Computed values

subsurface interstitial O under the stepped Ir(211) surface, the most weakly bound atom of an adsorbed layer of 9.6 O atoms/nm² (7 per cell), with the others left on the surface, most stable site up to 2.15 Å deep by RPBE on rescaled rev-vdW-DF2 geometries (remark: the same calculation in rev-vdW-DF2 missed its lab check on pure metals; metastable, as a structure with another adatom moved lies lower) => ΔE relative to on-surface O 1.87 eV
N_O in amorphous In-Ga-Zn-O (In:Ga:Zn = 2:1:3), O position with first-shell Zn at 1.98, 2.08 Å and In at 2.17, 2.22 Å in the undefected host, EF at the CB minimum, (1/2)N2 and (1/2)O2 as energy references by r2SCAN (remark: a learned potential made the glass; not checked against measurements, and a related check on crystals missed; a single hole may be bound too weakly; one site in one model) => energy of formation for charge state 0 4.77 eV
gas-phase conversion of InF3 to InF2I via protonolysis by HI with release of HF by PW6B95-D3(BJ)//ωB97X-D3(BJ) => heat of reaction ΔH at 298 K -98.7 kJ/mol
amorphous Si36O75H6 cell representing SiO2 with one OH per six silicon atoms, one HCl molecule, deepest energy well in a single cell, centered 2.49 Å from the closest atom of the undisturbed matrix, with a closest contact of 1.69 Å between H and O by r²SCAN+rVV10 (remark: not checked against measurements; the glass is a bond-switching model) => solution energy (relative to the free gas, negative if bound) -0.52 eV, zero-point energy correction to the solution energy 0.06 eV
GaN (wurtzite), stress-free, lowest unconstrained path found for polarization reversal in 48 formula units by HSE06 on r²SCAN+rVV10 geometries (remark: not checked against measurements) => polarization switching barrier 116.4 meV per formula unit
hexafluorobutadiene adsorbed on Ge(100)-(2×1), with one H on each dimer atom, coverage 0.78 per nm², reacted: C4HF6 (with H from the surface, on Ge), 1 C-F bond opened and 1 C-F bond formed by RPBE-D3//r²SCAN+rVV10 (remark: not checked against measurements; other products may be lower) => adsorption energy of the reacted state relative to the gas-phase molecule (negative if exothermic) -1.95 eV
amorphous Si3N4 with 4.3 NH2 and 4.3 NH per nm², Mo(CO)6 adsorbed on a full inhibitor layer of HCOOH (bound by HCOOH + NH2* → CHO2* + NH3; 4.3 per nm²), 1.16 nm² cell by rev-vdW-DF2//r²SCAN+rVV10 (remark: not checked against measurements; one patch of a glass that a learned potential made; the slab has a lower form) => molecular adsorption energy, E(surface + molecule) − E(surface) − E(molecule) -0.46 eV
SiO2-covered Si(110) (model #2), Si atom (bonded to 1 O at 1.64 Å and 3 Si at 2.31 to 2.33 Å; 2.0 Å into the Si from the interface) in a stack by r²SCAN ΔSCF on HSE06 geometries (remark: atoms' shifts narrowly missed their lab check; one small model of the interface; the frozen core made Si's shifts 12% too large in test molecules) => Si 2p BE shift (reference: mean Si⁰ peak position inside the Si layer) 0.68 eV
orthorhombic NiSi (nickel silicide) [#62], O substituting for Si in an off-center position by r2SCAN (remark: not checked against measurements) => formation energy relative to the most stable O site in the extreme Ni-rich limit, where a native defect has zero formation energy 0.00 eV, formation energy relative to the most stable O site in the extreme Si-rich limit, where a native defect has zero formation energy 3.86 eV, relative formation energy of O (most stable site = 0) at chemical potentials midway between the two limits 1.75 eV
layered hexagonal (held flat) AlN with Sc on 16.7% of the cation sites, clamped to the wurtzite phase's (0001) plane at 0% biaxial strain, one quasi-random Al40Sc8N48 cell by PBEsol (remark: not checked against measurements) => lattice parameter a 3.187 angstrom, lattice constant c 4.434 angstrom
SiClN(CH3)2 adsorbed on Si-terminated ZrSi2(021) (axes c < a < b) by rev-vdW-DF2 => minimum Si(ads)-Si(surf) bond distance 2.35 angstrom, shortest Si–Zr bond length between adsorbate and surface 2.98 angstrom, adsorbate C–N bond length 1.48 angstrom, adsorbate N–Si bond length 1.79 angstrom, adsorbate Si–Cl bond length 2.11 angstrom
α-cristobalite SiO2(101) with 4.9 single silanols per nm², band of the torsion of OH bonded to Si (mixed with the Si-O stretch of OH bonded to Hf and Si; bend of OH bonded to Hf; one mode per cell) at the reacting site after the step O-HfCl3* + H2O → O-HfCl2(OH)* + HCl (earlier: HfCl4 binds at O-H and loses Cl as HCl), 1.6 nm² cell by r²SCAN+rVV10 (remark: the product may have lower forms) => contribution of the assigned motion to the band 31 %